Sc2TiO5 (Pnma, no. 62)
functional: r²SCAN
wavenumber ν̃ of the most intense IR line: 635 1/cm
intensity of the strongest IR band: 1801 km/mol
ΣI_IR: 11448 km/mol
largest ωLO among the polar modes: 888 1/cm

cadmium dichloride (R-3m, no. 166), T = 300 K
functional: r2SCAN+rVV10
median speed of the phonons responsible for heat conduction along the hardest heat-flow direction: 1.2 km/s
median phonon scattering time for heat-carrying modes in the direction of poorest heat conduction: 28 ps